First-principles data

* trigonal BaRhBiO$_{6}$ (space group P312), neutral oxygen interstitial, 27 atoms per supercell: r2SCAN+D3(BJ) total magnetization of the cell 6 Bohr magnetons, maximum site-projected spin moment 0.961 Bohr magnetons
* Al3AsSb2 (space group I-4m2), Ge substituting for As, 1 in 9: AM05 (remark: doubtful) total magnetization of the cell 0.002 Bohr magnetons, maximum site-projected spin moment 0.000 Bohr magnetons
* monoclinic PNO (space group Cc), fluorine at the oxygen position, 1 of 12 replaced: DFT-LDA total magnetization of the cell 1 Bohr magnetons, maximum site-projected spin moment 0.627 Bohr magnetons
* Dion–Jacobson Nb2BiCsO7, N_O (site 4 of 4), 1-in-28 replacement: DFT (r2SCAN) total magnetization of the cell 1 Bohr magnetons, maximum site-projected spin moment 0.652 Bohr magnetons
* monoclinic CaLa$_{2}$RuO$_{6}$ (space group P2$_{1}$/c), tin at the calcium position, 1 of 4 replaced: DFT (PBEsol) total magnetization of the cell 6 Bohr magnetons, maximum site-projected spin moment 0.973 Bohr magnetons
* trigonal Mg$_{2}$SiO$_{4}$ (space group P$\bar{3}$m1), bismuth at the silicon position, 1 of 6 replaced: optB86b-vdW total magnetization of the cell 0.999 Bohr magnetons, maximum site-projected spin moment 0.249 Bohr magnetons
* cuprite Cu$_{2}$O, bismuth at the copper position, 1 of 16 replaced: optB86b-vdW+U (remark: doubtful: the moment doesn't fit the electron count, so bands are partly filled on this k-mesh) total magnetization of the cell 1.834 Bohr magnetons, maximum site-projected spin moment 0.534 Bohr magnetons
* monoclinic Na$_{2}$TlInS$_{4}$ (space group P2/m), neutral vacant sodium site (site 2 of 2), 32 atoms per supercell: DFT (PBEsol) (remark: doubtful: the moment doesn't fit the electron count, so bands are partly filled on this k-mesh) total magnetization of the cell 0.540 Bohr magnetons, maximum site-projected spin moment 0.055 Bohr magnetons
* rhombohedral InCr$_{3}$VTe$_{8}$ (space group R3m), neutral vacant tellurium site (next to 3 Cr and 1 In), 26 atoms per supercell: hybrid DFT (HSE06) total magnetization of the cell 20.2 Bohr magnetons, maximum site-projected spin moment 3.543 Bohr magnetons
* ZrSn3S8 (space group P-3m1), P substituting for S (site 4 of 4), 1 in 24: rev-vdW-DF2 total magnetization of the cell 1 Bohr magnetons, maximum site-projected spin moment 0.231 Bohr magnetons
* wolframite-type ScTaO$_{4}$ (space group P2/c), iridium at the tantalum position, 12.5% Ir doping: DFT (PBEsol) total magnetization of the cell 2 Bohr magnetons, maximum site-projected spin moment 0.865 Bohr magnetons
* cubic Nb$_{3}$Al$_{2}$C (space group P4$_{1}$32), chromium at the niobium position, 4.17% Cr doping: DFT (PBEsol) (remark: doubtful: the moment doesn't fit the electron count, so bands are partly filled on this k-mesh) total magnetization of the cell 1.615 Bohr magnetons, maximum site-projected spin moment 1.265 Bohr magnetons